{"formula": "ordered Si₀.₅Ge₀.₅(11-20) slab", "sg": "P3m1", "case": "film thickness: 4.0 Å, termination: H", "xc": "PBE", "ionization potential [eV]": 5.04}
{"formula": "h-TiAl₂(010) slab", "case": "slab thickness = 6.1 Å", "xc": "WC", "remark": "doubtful: the k-mesh, or the interpolation on it, may be too coarse", "density of states within about 0.2 eV of the Fermi energy [states/eV per atom]": 0.433}
{"formula": "PtNiGeSi", "sg": "P21/m", "case": "(010) surface, 5.3 Å film", "xc": "PBE", "density of states within about 0.2 eV of the Fermi energy [states/eV per atom]": 0.512}
{"formula": "InSn₃ intermetallic", "sg": "Fm-3m", "xc": "PBEsol", "remark": "doubtful: the cell and its end members may not have kept one structure", "mixing energy relative to In and Sn in the Im-3m structure [meV/atom]": 15.67}
{"formula": "MoPt₂ intermetallic", "sg": "Immm", "case": "(001) slab, slab thickness = 8.3 Å", "xc": "optB88-vdW", "density of states within about 0.2 eV of the Fermi energy [states/eV per atom]": 0.913}
{"formula": "CuPt-ordered Al₀.₅Ga₀.₅As(11-20) slab", "sg": "R3m", "case": "slab thickness = 10.0 Å", "xc": "PBE", "CBM depth below vacuum [eV]": 4.36}
{"formula": "magnesium zinc oxide Mg₅ZnO₆", "sg": "P31m", "case": "(10-10) slab, slab thickness = 14.9 Å", "xc": "PBE", "mean nearest-neighbour (NN) spacing [Å]": 1.963, "slab thickness between the outermost nuclei [Å]": 13.26, "shortest interatomic distance [Å]": 1.904}
{"formula": "strontium gold silicide SrAuSi₃", "sg": "I4mm", "case": "(100) slab, slab thickness = 8.8 Å", "xc": "r2SCAN", "mean nearest-neighbour (NN) spacing [Å]": 2.602, "slab thickness between the outermost nuclei [Å]": 6.836, "shortest interatomic distance [Å]": 2.419}
{"formula": "CdBe₄S₃Se₂", "sg": "Cm", "case": "neutral interstitial O, 30-atom simulation cell, with respect to the elemental phases", "xc": "SCAN", "remark": "doubtful: it includes the strain energy of another functional's geometry", "energy of formation [eV]": -1.11}
{"formula": "YH₃O₃", "sg": "P6₃/m", "xc": "r2SCAN", "calculated band gap Eg [eV]": 4.67}
{"formula": "ordered Cs₀.₂₅K₀.₇₅Cl", "sg": "Pm-3m", "case": "neutral Cl vacancy (next to 6 K), 32-atom simulation cell, with respect to the elemental phases", "xc": "PBE+D3", "energy of formation [eV]": 4.86}
{"formula": "PbGeCl4", "sg": "Pmn21", "xc": "PBEsol", "CBM effective mass [m₀]": 0.71}
{"formula": "HfTaC2", "sg": "P4/mmm", "case": "(110) surface, 6.8 Å film", "xc": "PBEsol", "work function Φ [eV]": 3.43}
{"formula": "NaAg3F4", "sg": "Pm-3m", "xc": "PET-MAD-S 1.6 (machine-learned potential)", "mean atomic volume [Å^3/atom]": 14.6}
{"formula": "spinel Hf₃N₄", "xc": "BLYP", "directional harmonic mean hole mass ⟨1/mh*⟩⁻¹ [m₀]": 0.656}
{"formula": "FePt₂Hg intermetallic", "sg": "P4/mmm", "case": "(110) slab, slab thickness = 4.1 Å", "xc": "LDA", "work function Φ [eV]": 5.00}
{"formula": "ordered SnS₁.₅Se₀.₅", "sg": "Pmc2₁", "case": "nanosheet, 1L nanosheet", "xc": "revPBE+D3(BJ)", "calculated band gap Eg [eV]": 1.09}
{"formula": "tantalum titanium silicide TaTi₃Si₄", "sg": "Pmmm", "case": "Si-site Sn (site 2 of 2), 12.5% Sn-doped", "xc": "PBEsol", "density of states within about 0.4 eV of the Fermi energy [states/eV per atom]": 0.605}
{"formula": "CdI2-type MnI₂", "case": "nanosheet, 3-layer slab", "xc": "rev-vdW-DF2", "remark": "not the ground state", "CBM depth below vacuum [eV]": 4.63}
{"formula": "cobalt silver arsenide CoAgAs₄", "sg": "P2₁/c", "case": "neutral Co vacancy, supercell of 24 atoms", "xc": "PBE", "density of states within about 0.4 eV of the Fermi energy [states/eV per atom]": 0.438}
{"formula": "Ni2PtFe3", "sg": "C2/m", "xc": "EAM (force field)", "VRH shear modulus G [GPa]": 44.61, "VRH Young's modulus [GPa]": 123.0, "highest Gamma-point phonon wavenumber of the calculated cell [cm^-1]": 288.1, "mixing enthalpy with respect to R-3m NiFe and R-3m PtFe [meV/atom]": -28.25, "νH": 0.379, "longitudinal acoustic velocity (polycrystalline average) [km s⁻¹]": 4.419}
{"formula": "MnFe₃ intermetallic", "sg": "Cmmm", "xc": "PBEsol", "density of states within about 0.4 eV of the Fermi energy [states/eV per atom]": 1.138, "spin polarization around the Fermi energy [%]": 39.96, "maximum site-projected spin moment [μB]": 2.257}
{"formula": "ordered Cu₃Sn₀.₅Ge₀.₅", "sg": "Pmm2", "xc": "RPBE", "density of states within about 0.4 eV of the Fermi energy [states/eV per atom]": 0.266}
{"formula": "hafnium tin oxide HfSnO₄", "sg": "P2₁/c", "xc": "HSE06@PBE", "calculated band gap Eg [eV]": 4.39}